Calculations on Mg2ZnHgSe4 (space group Cm, no. 8) (uniaxial strain ∥ [100]: +2%) with DFT-HSE06 yield a lattice parameter a of 14.25 Å, a length of lattice vector b of 4.195 Å, a lattice parameter c of 7.204 Å, a crystal density of 4.951 g/cc, an average nearest-neighbour interatomic distance of 2.543 Å and a distance from selenium to the closest atom in its first coordination shell of 2.490 Å.
With DFT-r2SCAN, we obtain for Pb2SnTi3O9 (space group P4/mmm) a lattice parameter a of 3.933 Å, a lattice parameter c of 11.80 Å, a crystal density of 7.467 g/cc, an average nearest-neighbour interatomic distance of 2.126 Å, a distance from titanium to the closest atom in its first coordination shell of 1.953 Å and a maximum first-shell Ti–neighbour separation r_max of 1.974 Å.
Calculations on ZrNb2Si2C5 (space group P3m1, no. 156) (P3m1 configuration, 40% heteroatomic pairs) with DFT-r2SCAN yield a lattice parameter a of 3.298 Å, a lattice parameter c of 13.88 Å, a crystal density of 4.994 g/cc and an average nearest-neighbour interatomic distance of 1.981 Å.
With DFT-r2SCAN, we obtain for Rh2RuAl4 (space group R3m) (+1% biaxial strain in the (0001) plane) a lattice parameter a of 2.845 Å, a lattice parameter c of 43.82 Å, a crystal density of 6.728 g/cc, an average nearest-neighbour interatomic distance of 2.549 Å, a distance from aluminum to the closest atom in its first coordination shell of 2.540 Å and a maximum first-shell Al–neighbour separation r_max of 2.864 Å.